First-principles data

At the r2SCAN+rVV10 level, a 2D slab of WMoO<sub>6</sub> (Pm, No. 6) (2-layer) shows a cleavage energy of 0.46 J/m².
According to HSE06, TaNbNi (Fddd, No. 70) has a density of states within about 0.4 eV of the Fermi level of 0.798 states/eV per atom.
At the HSE06 level, In<sub>5</sub>NP<sub>2</sub>Sb<sub>2</sub> (R3m, No. 160) shows a density of states within about 0.2 eV of the Fermi level of 0.080 states/eV per atom.
At the BLYP level, the (101) surface of AgIn8 (I4/mmm) (8.2 Å film) (remark: doubtful: it includes the strain energy of another functional's geometry) shows a surface energy of 0.05 J/m².
According to r2SCAN, a neutral bismuth-on-gold antisite defect (BiAu) in CaAuBi<sub>2</sub> (P4/nmm, No. 129) (32-atom host supercell, chemical potentials taken from the elemental phases) has a defect formation energy of 0.92 eV.
At the SG4 level, Ba2InO4 (I4/mmm) shows a density of states within about 0.2 eV of the Fermi level of 1.196 states/eV per atom.
According to DD-r2SCANH, a neutral zinc-on-cadmium antisite defect (ZnCd) (site 1 of 3) in Cd<sub>6</sub>ZnS<sub>7</sub> (I-4m2, No. 119) (28-site supercell) has a calculated widest gap near the Fermi level of 2.707 eV and a calculated gap between filled and empty levels of 2.707 eV.
According to r2SCAN+SOC, Zr<sub>4</sub>C<sub>2</sub>PSe (P-6m2, No. 187) has a volume of 16.2 Å³ per atom.